bare TiN(100), Cl atom (bonded to Ti of the surface) of the adsorbed product of the step MoCl5 → MoCl4* + Cl*, coverage 0.86 per nm² by r2SCAN ΔSCF on r2SCAN+rVV10 geometries (remark: not checked against measurements; the product may have lower forms) => ΔBE(Cl 2p3/2) vs. Cl bonded to H in HCl(g) (adsorbate-free surface work function Φ added) -6.82 eV, Cl 2p3/2 CLS in the initial-state approximation, relative to Cl bonded to H in gas-phase HCl, after addition of the adsorbate-free slab's work function -3.07 eV, Cl 2p3/2 BE shift due to final-state effects, referenced to Cl bound to H in HCl vapor (WF of the adsorbate-free surface added to the BE) -3.75 eV
adsorbate-free Rh(111), Cl atom (bonded to Si, and to Rh of the surface; one of 3 alike) of intact adsorbed SiCl4, coverage 1.01 × 10¹⁴ cm⁻² by r2SCAN ΔSCF on r2SCAN+rVV10 geometries (remark: not checked against measurements; at best metastable, as a reacted form is lower) => ΔBE(Cl 2p3/2) vs. Cl bonded to Si in SiCl₄(g) (adsorbate-free surface work function Φ added) -1.08 eV, Cl 2p3/2 CLS in the initial-state approximation, relative to Cl bonded to Si in gas-phase SiCl₄, after addition of the adsorbate-free slab's work function 1.37 eV, Cl 2p3/2 BE shift due to final-state effects, referenced to Cl bound to Si in SiCl₄ vapor (WF of the adsorbate-free surface added to the BE) -2.45 eV
hydroxylated m-HfO₂(001) at a bridging OH coverage of 7.6 nm⁻², Cl atom (bonded to Hf of the surface; accepting an H bond from O) of reacted SiMe3Cl (split into C3H9Si (on O) and Cl (on Hf)), coverage 0.95 × 10¹⁴ cm⁻² by PBEsol ΔSCF on r2SCAN+rVV10 geometries (remark: not checked against measurements; other products may be lower) => Cl 2p3/2 core-level shift vs. Si-bonded Cl in gaseous Me3SiCl -2.43 eV
bare, unpassivated amorphous InGaZnO₄, Cl atom (bonded to Si; Cl-Si 2.09 Å; one of 2 alike) of intact adsorbed SiCl4, coverage 0.86 × 10¹⁴ cm⁻² by HSE06 ΔSCF on r2SCAN+rVV10 geometries (remark: not checked against measurements; one small patch, and a learned potential made the glass; at best metastable, as a reacted form is lower) => Cl 2p3/2 binding energy shift relative to Cl bonded to Si in gas-phase SiCl₄ -1.53 eV